## CoCuGaAs [Pmn2₁, no. 31]
PET-OMat-S (machine-learned potential) results
remark: without LO-TO splitting
highest optical phonon frequency at Γ: 270 1/cm

## W₂MoSi₆ [Immm, no. 71]
PET-OMat-S (machine-learned potential) results
remark: without LO-TO splitting
highest optical phonon frequency at Γ: 447 1/cm